When Mg6Rh2Pt in P-3m1 (+2% biaxial strain in the (0001) plane) is calculated with HSE06, the electronic density of states near the Fermi level (within about 0.2 eV) is 0.190 states/eV per atom.
When tetragonal FePt6Ag in #123 is calculated with MACE-MPA-0 (machine-learned potential) (remark: without LO-TO splitting), the highest-frequency Γ mode without LO–TO splitting is 193 cm-1.